First-principles data

rVV10 predicts that monoclinic C<sub>10</sub>H<sub>12</sub>N<sub>2</sub> (space group P2<sub>1</sub>/c, monoclinic) (pressure: 0.5 GPa) has an orientationally averaged effective hole mass (harmonic average) of 1.996 m_e. r2SCAN meta-GGA gives Cr2Mn (space group C2/m) (-1.5% biaxial strain in the (010) plane) a computed E<sub>gap</sub> of 0.00 eV. HSE06 hybrid DFT gives rhombohedral Br1 F2 Na1 (space group R-3m, rhombohedral) ((0001) in-plane biaxial strain of -3.6%) an E<sub>onset</sub> (α = 10 μm⁻¹) of 6.688 eV, an optical reflectance for 589 nm light of 4.978 %, a refractive index at a wavelength of 589 nm of 1.574 and an extinction coefficient at 589 nm of 0.000. DFT (PBEsol) predicts that trigonal Li14 Mn2 O9 (space group P-3, trigonal) ((0001) in-plane biaxial strain of +2%) has a V/N of 9.4 Å³ per atom. RPA@r2SCAN predicts that Ta2ZnC (space group R-3m) has a formation enthalpy of -0.42 eV/atom. DFT (PBEsol) predicts that SmFe2C2 (space group I4/mmm) (-1.5% biaxial strain in the (100) plane) has a computed E<sub>gap</sub> of 0.00 eV. AM05 predicts that rhombohedral Al1 Pd1 Sr2 (space group R3m, rhombohedral) has a computed E<sub>gap</sub> of 0.00 eV. PET-OMat-S (machine-learned potential) predicts that monoclinic Al6 Ti1 W1 (space group C2/m, monoclinic) has a polycrystalline shear modulus in the Voigt-Reuss-Hill approximation of 89.49 GPa, a Young's modulus (Voigt–Reuss–Hill average) of 216.2 GPa, a Poisson's ratio (Voigt–Reuss–Hill average) of 0.208, a longitudinal wave velocity of the polycrystalline aggregate of 6.766 km/s, a transverse elastic wave velocity in the polycrystal of 4.108 km/s and a θ<sub>D</sub> from elastic constants of 543.1 K. DFT (PBEsol) gives PbGe5 (space group P21/m) a formation enthalpy of 0.12 eV/atom. MACE-MPA-0 (machine-learned potential) gives tetragonal Al1 Fe2 Ga1 Rh2 Ti2 (space group P-4m2, tetragonal) (remark: without LO-TO splitting) a highest-frequency Γ mode without LO–TO splitting of 330 cm⁻¹. vdW-DF-cx gives tetragonal Ag3 Au1 Y2 (space group P4mm, tetragonal) a computed E<sub>gap</sub> of 0.00 eV. LMBJ predicts that monoclinic Cd3 S2 Te2 Zn1 (space group Pm, monoclinic) has an electron band mass of 0.21 m_e. HSE06 hybrid DFT predicts that tetragonal Ca2 S1 Sb2 Sr2 (space group I4/mmm, tetragonal) (sheared by +4.5% between the [001] and [110] axes) has an electron band mass of 0.28 m_e. MS1 predicts that TaWMo4CuIr (space group Pmm2) has a computed E<sub>gap</sub> of 0.00 eV. r2SCAN meta-GGA gives rhombohedral Cl1 Cs1 F2 (space group R-3m, rhombohedral) (remark: doubtful) an orientationally averaged effective hole mass (harmonic average) of 4.204 m_e. r2SCAN meta-GGA gives triclinic C6 Si3 Sn1 Ta2 (space group P1, triclinic) a density of 6.861 g/cm³, an average nearest-neighbor distance of 1.788 Å, a lattice constant a of 5.712 Å, a lattice parameter b of 5.737 Å, a lattice constant c of 5.827 Å and a mean distance between the tantalum site and the 3 closest atoms of 2.113 Å.